Computed values

Q: What does r²SCAN shifted to the HSE06 gap give for Ca3GaN3 [Cmce]?
A: The zero-frequency electronic refractive index is 2.30, the optical dielectric constant is 5.28, the index of refraction n for 589 nm light is 2.40, the Δn(λ → ∞) is 0.062, the birefringence Δn at 589 nm is 0.072 and the ν_d is 16.

Q: What does r²SCAN+rVV10 shifted to the HSE06 gap give for Pb2PaCl8 [C2/m]?
A: The zero-frequency electronic refractive index is 1.87, the optical dielectric constant is 3.48, the index of refraction n for 589 nm light is 1.90, the Δn(λ → ∞) is 0.092, the birefringence Δn at 589 nm is 0.099 and the ν_d is 31.

Task: estimate the r²SCAN+U+rVV10 shifted to the HSE06 gap result for V2I3Br3 [Pm].
Answer: zero-frequency electronic refractive index 2.26, optical dielectric constant 5.10, index of refraction n for 589 nm light 2.73, Δn(λ → ∞) 0.205, birefringence Δn at 589 nm 0.335 and E_onset (direct absorption, α = 1/μm) 1.98 eV

Q: What does r²SCAN shifted to the HSE06 gap give for Er3CrS6 [Pnnm]?
A: The zero-frequency electronic refractive index is 2.80, the optical dielectric constant is 7.85, the index of refraction n for 589 nm light is 3.19, the Δn(λ → ∞) is 0.058, the birefringence Δn at 589 nm is 0.128 and the E_onset (direct absorption, α = 1/μm) is 1.97 eV.